Simulation summary

At the r2SCAN level, the point defect Se$_{S}$[0] (site 3 of 3) in Zn$_8$S$_5$Se$_3$ (Pmm2, no. 25) (32-atom cell, from the pure elements) shows an E$_f$ of 0.31 eV. According to SCAN+rVV10, a neutral Au vacancy (site 2 of 2) in PdAu2In (I-4m2) (32-atom cell, from the pure elements) (remark: doubtful: it includes the strain energy of another functional's geometry) has an E$_f$ of 0.57 eV. According to r²SCAN+D3(BJ)-ATM, the point defect Vac$_{Ir}$[0] (site 3 of 3) in La$_4$Ir$_3$Cu (Pmm2, no. 25) (32-atom cell, from the pure elements) (remark: doubtful: it includes the strain energy of another functional's geometry) has an E$_f$ of 1.53 eV. According to HSE06, the point defect Va$_{Mo}$[0] (site 3 of 3) in V$_3$Mo$_5$N$_8$ (P$\bar{3}$m1, no. 164) (32-atom cell, from the pure elements) (remark: doubtful: it includes the strain energy of another functional's geometry) has an E$_f$ of 1.94 eV. At the r2SCAN level, the point defect Vac$_{O}$[0] in Ag$_2$CrO$_2$ (P$\bar{3}$m1, no. 164) (35-atom cell, from the pure elements) shows an E$_f$ of 4.30 eV. At the PBEsol level, the point defect O$_{i}$[0] in La$_2$CuSi (R3m, no. 160) (32-atom cell, from the pure elements) shows an E$_f$ of -5.35 eV. At the PBEsol level, the point defect Vac$_{As}$[0] (site 3 of 7) in InAl$_7$As$_7$Sb (Cm, no. 8) (48-atom cell, from the pure elements) (remark: doubtful) shows an E$_f$ of 3.88 eV. At the HSE06 level, a neutral Se vacancy (next to 1 Mo and 2 Ti) in a sheet of Ti2ZrMoSe8 (24-atom cell, from the pure elements) (remark: doubtful: it includes the strain energy of another functional's geometry) shows an E$_f$ of 1.22 eV. According to PBEsol, the point defect Vac$_{Al}$[0] (site 2 of 4) in TiCoAl$_4$ (Amm2, no. 38) (36-atom cell, from the pure elements) has an E$_f$ of 1.69 eV. At the optB88-vdW level, the point defect Vac$_{Y}$[0] in Mg$_3$Y$_3$PdCuAl (P3, no. 143) (27-atom cell, from the pure elements) (remark: doubtful: it includes the strain energy of another functional's geometry) shows an E$_f$ of 2.47 eV. According to PBEsol, a neutral Zn-on-Cd antisite (site 1 of 2) in Mg3Cd2Zn3O8 (P3m1) (64-atom cell, from the pure elements) has an E$_f$ of -1.11 eV. At the HSE06 level, the point defect Sb$_{Hf}$[0] (15-fold site) in Hf$_{10}$PtSb$_5$ (C2, no. 5) (32-atom cell, from the pure elements) (remark: doubtful: it includes the strain energy of another functional's geometry) shows an E$_f$ of 1.74 eV. According to HSE06, the point defect Vac$_{Zn}$[0] in a sheet of MgZnBi (24-atom cell, from the pure elements) (remark: doubtful: it includes the strain energy of another functional's geometry) has an E$_f$ of -0.38 eV. According to LDA, the point defect In$_{i}$[0] in In$_3$Ga$_4$As$_7$ (R3, no. 146) (28-atom cell, from the pure elements) (remark: doubtful: it includes the strain energy of another functional's geometry) has an E$_f$ of 2.15 eV. According to HSE06, a neutral Na interstitial in NaN3 (R-3m) (32-atom cell, N-rich) (remark: doubtful: it includes the strain energy of another functional's geometry) has an E$_f$ of 2.26 eV. At the AM05 level, the point defect Sc$_{Sb}$[0] in ScPd$_5$Sb (P4/mmm, no. 123) (28-atom cell, from the pure elements) (remark: doubtful: it includes the strain energy of another functional's geometry) shows an E$_f$ of 0.24 eV.